Computed values

[PBEsol] ordered Sn0.75Si0.25 in P-4m2: elastic constant C44 = 33.36 GPa, Voigt-Reuss-Hill Poisson ratio ν_VRH = 0.271, empirical-model Hv = 4.048 GPa, polycrystalline longitudinal elastic wave velocity vl = 4.056 km/s, speed of sound (shear waves, polycrystal) = 2.272 km/s, Debye temperature ΘD from the average sound velocity = 240.4 K
[PBEsol] MnCrY2O6 in P-6m2: near-Fermi-level density of states (DOS, window half-width ≈ 0.2 eV) = 0.251 states/eV per atom, spin polarization P close to the Fermi level = 99.65 %, maximum atom-resolved spin moment = 3.545 μ_B
[HSE06] GaScY2N4 in R-3m, -4.5% uniaxial strain along [1-100]: theoretical energy band gap = 1.5 eV
[r²SCAN] YIn4N5 in I4/mmm, on the lattice of YSc4N5 (remark: doubtful): min. optical phonon freq. at Γ (imag. as negative) = 92.89 cm⁻¹